When an added N atom (bonded to 1 C at 1.28 Å and 1 Si at 1.67 Å with an angle of 126°; 4.2 Å into the 4H-SiC from the interface at the Si face (0001) of 4H-SiC) at a C vacancy with 3 N in place of 3 Si beside it (charge -3; 3.8 Å into the 4H-SiC from the interface at the Si face (0001) of 4H-SiC) in a stack of SiO2 on the polar faces of 4H-SiC is calculated with HSE06 ΔSCF (remark: atoms' shifts narrowly missed their lab check; one small model of the interface; includes a wider rearrangement of the stack; atoms move off their sites), the core-level N 1s binding energy (from the valence band maximum of 4H-SiC, calibrated to one measured line) is 393.79 eV. When interstitial Ru in diamond cubic Si in Fd-3m (in its lowest form at each charge) is calculated with HSE06, the relaxation volume (charge 0) is 2.7 Å³, the slope of the formation energy with tensile biaxial strain in the (001) plane (charge 0) is -21 meV/% and the slope of the formation energy with tensile strain under uniaxial stress along [110] (charge 0) is -10 meV/%. When F_i defect in amorphous In-Zn oxide, cation ratio In:Zn = 1:3 (fluoride site in the -1 state, F bound to 3 Zn (2.09, 2.10, 2.21 Å), EF at the CB edge, vs. ½F2) is calculated with DD-PBE0 (remark: a learned potential made the glass; not checked against measurements; one site in one model), the formation energy (charge -1) is -3.09 eV. We ran HSE06 on r2SCAN+rVV10 geometries on polar orthorhombic (Pca21) HfO2 with Y on 6.25% of the cation sites, Sc on 6.25% of the cation sites and compensating vacancies on 3.12% of the O sites (stress-free, one quasi-random Hf28Y2Sc2O62 cell, lowest unconstrained path found for polarization reversal in 32 formula units) (remark: not checked against measurements) and found that its switching barrier is 33.8 meV per formula unit. When gaseous WO(OH)⁻ (triplet, anion of: hydroxooxotungsten) is calculated with ωB97M-V//ωB97X-D3(BJ) (remark: the singlet is spin-contaminated, so the true gap is probably about twice this; a ground state's spin is unsure), the electronic energy of the singlet relative to the triplet is 0.36 eV. We ran TASK on r2SCAN+rVV10 geometries on a shorted capacitor of wurtzite Al0.67Sc0.33N (0001) between Mo(110) electrodes (8 cation planes thick, ordered alloy with zigzag chains of the rarer cation, bcc Mo strained to fit the film, abrupt single-domain model, with 1 N added for each outermost cation at its top interface) (remark: not checked against measurements; an electrode reconstructed; such voltages were far off in lab checks, mostly with the wrong sign) and found that its built-in voltage (top electron barrier minus bottom, at zero displacement field) is 0.98 V. We ran harmonic transition-state theory on RPBE//rev-vdW-DF2 on the reaction Ni(dmap)2* → Ni(dmap)* + dmap* on Al/Ni-terminated NiAl(110) (dmap: 1-dimethylamino-2-propoxide) (remark: the barrier may be far too high, as the path may not begin at the reactant's lowest pose; DFT didn't follow the whole path) and found that its log10 of the forward rate constant in s⁻¹ (200 °C) is 4.0, its log10 of the forward rate constant in s⁻¹ (300 °C) is 5.4, its log10 of the forward rate constant in s⁻¹ (400 °C) is 6.4, its log10 of the backward rate constant in s⁻¹ (300 °C, per site at unit coverages) is -4.0 and its log10 of the reaction probability per collision from the gas (300 °C) is -10.2. When butanethiol adsorbed on pristine Rh(111) (cell footprint 0.99 nm²) is calculated with transition-state theory on r2SCAN+rVV10 (remark: r2SCAN+rVV10's magnetism here may be an artefact), the Arrhenius activation energy of molecular desorption (250 °C) is 1.89 eV, the log10 of the prefactor of molecular desorption in s⁻¹ (250 °C) is 18.0, the log10 of the rate constant of molecular desorption in s⁻¹ (150 °C) is -4.5, the log10 of the rate constant of molecular desorption in s⁻¹ (250 °C) is -0.1, the log10 of the rate constant of molecular desorption in s⁻¹ (350 °C) is 2.8 and the log10 of the rate constant of molecular desorption in s⁻¹ (450 °C) is 4.8.